Calculated properties

At the r2SCAN+D3(BJ)-ATM level, the intermetallic Rh3Pt(100) surface in #139 (9.5-Å-thick slab) shows a work function of 5.2 eV.
According to HSE06, the intermetallic Ca3Zn(010) surface in #62 (14.9-Å-thick slab) has a work function of 2.6 eV.
According to PBEsol, the (101) surface of Ti5AlPb2 in I4/mcm (11.6 Å film) has a work function of 3.9 eV.
At the r2SCAN level, the intermetallic Ti2TaSn(110) surface in #123 (4.8-Å-thick slab) shows a work function of 4.6 eV.
According to PBEsol, the intermetallic Ti6TaCo5(001) surface in #71 (12.6-Å-thick slab) has a work function of 4.3 eV.
According to HISS, the (100) surface of zirconium manganese boride (ZrMn2B2) in #139 (10.1-Å-thick slab) (remark: doubtful) has a work function of 4.1 eV.
At the HSE06 level, a (010) film of HfZr3Nb (about 14 Å thick (on the ordered crystal's own axes), with Ti for the outermost Zr) shows a work function of 3.9 eV.
According to HSEsol, the intermetallic Y3FeAl3Sn2(10-10) surface in #189 (12.4-Å-thick slab) has a work function of 3.3 eV.